Simulation summary

Calculations on Hf3Fe2Ni [P4/mmm] (+2% uniaxial strain along [100]) with HSE06 yield a min. optical phonon freq. at Γ (imag. as negative) of 57.00 1/cm. With MS1, we obtain for ScHfIr2 [P4/mmm] an average volume per atom of 16.9 Å³ per atom.